rev-vdW-DF2 run on W single atom on pristine 1H-phase TaS₂ monolayer, free-standing, at the saddle point for penetration through the sheet finished: vertical distance from the sheet midplane = 1.06 Å, QTAIM charge of W = 1.01 e, Hirshfeld magnetic moment of W = 0.00 μB, N↑ − N↓ = 0 μB, shortest W–S interatomic distance = 2.20 Å, shortest W–Ta interatomic distance = 2.77 Å
r2SCAN+rVV10 run on one Mo atom on free-standing graphene with a four-atom hole (one C and its three neighbours) whose 6 rim atoms each carry one H, where it lands (remark: this method missed its lab check) finished: vertical distance from the sheet midplane = 0.89 Å
r2SCAN+rVV10 run on single Na adatom on suspended graphene containing a H-passivated divacancy, one H on each of its 4 edge atoms, at the saddle point for penetration through the sheet finished: vertical distance from the sheet midplane = 0.00 Å, QTAIM charge of Na = 0.84 e, shortest Na–H interatomic distance = 1.96 Å, shortest Na–C interatomic distance = 2.25 Å, distortion energy of the sheet = 1.65 eV
r2SCAN+rVV10 run on one bismuth atom on an unsupported 1H-MoS₂ monolayer with two neighbouring columns of sulfur removed, at the site where it adsorbs (remark: this method missed its lab check) finished: vertical distance from the sheet midplane = 2.23 Å
r2SCAN+rVV10 run on Li single atom on pristine 1H-phase MoSe₂ monolayer, free-standing, at the site where it adsorbs (remark: this method missed its lab check) finished: vertical distance from the sheet midplane = 3.17 Å
r2SCAN+rVV10 run on one Ir atom on free-standing monolayer 1H-MoS2 with Nb in place of one Mo, where it lands (remark: this method missed its lab check) finished: vertical distance from the sheet midplane = 2.69 Å
r2SCAN+rVV10 run on free-standing defect-free H-phase WSe₂ monolayer with one Ag adatom, at 6% biaxial tensile strain, at the saddle point for penetration through the sheet finished: vertical distance from the sheet midplane = 2.24 Å, QTAIM charge of Ag = 0.27 e, Hirshfeld magnetic moment of Ag = 0.01 μB, N↑ − N↓ = 1 μB, shortest Ag–Se interatomic distance = 2.45 Å, shortest Ag–W interatomic distance = 2.75 Å
r2SCAN+rVV10 run on system of one O atom and an unsupported graphene layer with one vacant C site, at the transition state for permeation (remark: the top is no saddle, but the path's highest minimum) finished: distance d from the membrane midplane = 0.20 Å, QTAIM charge of O = -1.07 e, magnetic moment in the PAW sphere of O = 0.00 μB, minimum O(guest)–C(sheet) distance = 1.49 Å, maximum displacement of the membrane atoms = 0.26 Å, strain energy of the sheet = 0.28 eV
r2SCAN+rVV10 run on free-standing defect-free H-phase MoS₂ monolayer with one Mo adatom, at 4% biaxial tensile strain, at the site where it adsorbs (remark: this method missed its lab check) finished: vertical distance from the sheet midplane = 2.85 Å
r2SCAN+rVV10 run on Ta single atom on pristine 1H-phase MoS₂ monolayer, free-standing, at the lowest-energy site (remark: a lower state that displaces an atom of the sheet isn't counted) finished: vertical distance from the sheet midplane = 1.72 Å, QTAIM charge of Ta = 1.38 e, Hirshfeld magnetic moment of Ta = 0.23 μB, N↑ − N↓ = 1 μB, shortest Ta–S interatomic distance = 2.31 Å, shortest Ta–Mo interatomic distance = 2.40 Å
r2SCAN+rVV10 run on single Cs adatom on suspended graphene containing a H-passivated divacancy, one H on each of its 4 edge atoms, at the saddle point for penetration through the sheet finished: vertical distance from the sheet midplane = 0.00 Å, QTAIM charge of Cs = 0.82 e, shortest Cs–H interatomic distance = 2.48 Å, shortest Cs–C interatomic distance = 2.56 Å, distortion energy of the sheet = 5.52 eV
r2SCAN+rVV10 run on single Pd atom on free-standing graphene with a C monovacancy whose 3 edge atoms are substituted by N, at the site where it adsorbs (remark: this method missed its lab check) finished: vertical distance from the sheet midplane = 1.62 Å